compound; space group; functional; result
ScZr3N; Pm-3m; r²SCAN; "average Bader volume per Sc atom 13.6 Å^3; average Bader volume per Zr atom 22.7 Å^3; average Bader volume per N atom 13.7 Å^3"
Ge₂Ir₂LaMg; P-3m1; r²SCAN; "average Bader volume per La atom 21.7 Å^3; average Bader volume per Mg atom 5.3 Å^3; average Bader volume per Ir atom 25.9 Å^3; average Bader volume per Ge atom 17.7 Å^3"
Fe₂Sn₄Y₃; P-1; r²SCAN; "average Bader volume per Y atom 17.4 Å^3; average Bader volume per Fe atom 16.2 Å^3; average Bader volume per Sn atom 31.9 Å^3"
BiHfSn; P4/nmm; r2SCAN+rVV10; "average Bader volume per Hf atom 16.6 Å^3; average Bader volume per Sn atom 24.9 Å^3; average Bader volume per Bi atom 31.5 Å^3"
Br₂Cl₂GeK₂; I4/mmm; r2SCAN+rVV10; "average Bader volume per K atom 23.1 Å^3; average Bader volume per Ge atom 15.3 Å^3; average Bader volume per Br atom 46.5 Å^3; average Bader volume per Cl atom 29.6 Å^3"
GeIrS; P2₁/c; r²SCAN; "average Bader volume per Ge atom 14.1 Å^3; average Bader volume per Ir atom 18.1 Å^3; average Bader volume per S atom 17.9 Å^3"
Ta₅VW₆; Immm; r²SCAN; "average Bader volume per Ta atom 14.6 Å^3; average Bader volume per V atom 10.6 Å^3; average Bader volume per W atom 18.9 Å^3"
Bi3MnO7; Pm; r2SCAN+U; "average Bader volume per Bi atom 17.3 Å^3; average Bader volume per Mn atom 7.0 Å^3; average Bader volume per O atom 13.3 Å^3"